DFT (r2SCAN) predicts that CaGa2Al2 (I4/mmm) has a vibrational free energy F_vib at T = 50 K of 34 meV/atom, a vibrational free energy F_vib at T = 100 K of 31 meV/atom, a vibrational free energy F_vib at T = 200 K of 14 meV/atom, a vibrational free energy F_vib at T = 298 K of -14 meV/atom, a vibrational free energy F_vib at T = 600 K of -141 meV/atom and a vibrational free energy F_vib at T = 1000 K of -369 meV/atom.

DFT (r2SCAN) gives Hf3N4 (C2/m) (at 600 K) a lattice component of thermal conductivity (κl) of 6.0 W/(m K), an isotopically pure lattice thermal conductivity of 6.1 W/(m K), a lattice thermal conductivity including grain-boundary scattering (100 nm grains) of 4.6 W/(m K), a phonon thermal diffusivity of 2.1 mm²/s, a CV per unit volume of 2.91 MJ/(m³ K) and a heat-capacity-weighted anharmonic linewidth (% of frequency) of 3.4.

r2SCAN+rVV10 and r2SCAN gives NaClO4·2H2O (P-1, No. 2) a position of the strongest Raman peak of 944 cm-1, a percentage contribution of the strongest mode to the total integrated Raman intensity of 27, an absolute Raman efficiency of the dominant peak of 66 ×10⁻⁹ per cm per sr, a total Raman scattering efficiency of 240 ×10⁻⁹ per cm per sr and an isotropic average of the electronic dielectric tensor of 2.09.

DFT (r2SCAN) gives ThAg2P2 (P-3m1, No. 164) (at 600 K) a single-grain lattice thermal conductivity κl (a axis, 100 nm grain) of 1.1 W/(m K), a κL along b in a single 100 nm grain of 1.1 W/(m K) and a lattice contribution to the thermal conductivity along c within one grain of size 100 nm of 0.80 W/(m K).